{"compound": "Fe2O12P3Sn", "space_group": "R-3c, no. 167", "method": "r2SCAN+U", "Fe 3d orbital occupancy per atom": 5.6, "centroid of the occupied Fe 3d PDOS (E_VBM = 0) [eV]": -7.35, "Sn 5s orbital occupancy per atom": 1.3, "centroid of the occupied Sn 5s PDOS (E_VBM = 0) [eV]": -5.33, "Sn 5p orbital occupancy per atom": 0.9, "centroid of the occupied Sn 5p PDOS (E_VBM = 0) [eV]": -6.47}
{"compound": "C6GdN9", "space_group": "Cmcm, no. 63", "method": "r2SCAN", "Gd 5d orbital occupancy per atom": 1.3, "centroid of the occupied Gd 5d PDOS (E_VBM = 0) [eV]": -4.20, "Gd 4f orbital occupancy per atom": 7.0, "centroid of the occupied Gd 4f PDOS (E_VBM = 0) [eV]": -3.34, "C 2p orbital occupancy per atom": 2.1, "centroid of the occupied C 2p PDOS (E_VBM = 0) [eV]": -4.62}
{"compound": "La6RuGa3", "space_group": "P21/c", "method": "r2SCAN", "La 5d orbital occupancy per atom": 2.2, "lanthanum 5d band centre (filled states only, Fermi level at zero) [eV]": -1.57, "La 4f orbital occupancy per atom": 0.2, "lanthanum 4f band centre (filled states only, Fermi level at zero) [eV]": -1.14, "Ru 4d orbital occupancy per atom": 7.4, "ruthenium 4d band centre (filled states only, Fermi level at zero) [eV]": -2.03}
{"compound": "SbSnTi6", "space_group": "Pm-3, no. 200", "method": "r2SCAN", "Sb 5s orbital occupancy per atom": 1.5, "antimony 5s band centre (filled states only, Fermi level at zero) [eV]": -10.70, "Sb 5p orbital occupancy per atom": 3.8, "antimony 5p band centre (filled states only, Fermi level at zero) [eV]": -4.10}
{"compound": "BaTeSe2", "space_group": "C222", "method": "r2SCAN+rVV10", "Ba 5p orbital occupancy per atom": 6.0, "barium 5p band centre (filled states only, Fermi level at zero) [eV]": -13.16, "Te 5s orbital occupancy per atom": 1.9, "tellurium 5s band centre (filled states only, Fermi level at zero) [eV]": -11.26, "Te 5p orbital occupancy per atom": 4.1, "tellurium 5p band centre (filled states only, Fermi level at zero) [eV]": -2.88}
{"compound": "AcAsOZn", "space_group": "P4/nmm, no. 129", "method": "r2SCAN", "Ac 6d orbital occupancy per atom": 1.3, "centroid of the occupied Ac 6d PDOS (E_VBM = 0) [eV]": -3.69, "Ac 5f orbital occupancy per atom": 0.5, "centroid of the occupied Ac 5f PDOS (E_VBM = 0) [eV]": -3.08, "Zn 3d orbital occupancy per atom": 10, "centroid of the occupied Zn 3d PDOS (E_VBM = 0) [eV]": -7.26}
{"compound": "Al3GeSr2", "space_group": "R-3m, no. 166", "method": "r2SCAN", "Al 3p orbital occupancy per atom": 2.4, "aluminum 3p band centre (filled states only, Fermi level at zero) [eV]": -2.84, "Ge 4s orbital occupancy per atom": 1.5, "germanium 4s band centre (filled states only, Fermi level at zero) [eV]": -8.15, "Ge 4p orbital occupancy per atom": 3.3, "germanium 4p band centre (filled states only, Fermi level at zero) [eV]": -2.47}
{"compound": "CrIrNi6", "space_group": "I4/mmm, no. 139", "method": "r2SCAN", "Cr 3d orbital occupancy per atom": 5.0, "chromium 3d band centre (filled states only, Fermi level at zero) [eV]": -2.77, "Ni 3d orbital occupancy per atom": 8.8, "nickel 3d band centre (filled states only, Fermi level at zero) [eV]": -2.25, "Ir 5d orbital occupancy per atom": 8.0, "iridium 5d band centre (filled states only, Fermi level at zero) [eV]": -3.82}